{"formula": "R32 Ni3S2(10-11) on P-62m CaAgP(10-10)", "xc": "r²SCAN+rVV10", "shortest distance across [Å]": 2.24, "interface dipole [eV]": 1.21}
{"formula": "SiC₂N₄(110)/CsPbCl₃(110)", "xc": "r²SCAN+rVV10", "shortest distance across [Å]": 3.28}
{"formula": "NbAs(001)/LiF(100)", "xc": "r²SCAN+rVV10", "shortest distance across [Å]": 3.11, "interface dipole [eV]": 0.08}
{"formula": "TaN(10-10) [P-62m]/Cu₂CdGeSe₄(103)", "xc": "r²SCAN+rVV10", "shortest distance across [Å]": 1.89, "interface dipole [eV]": -0.15}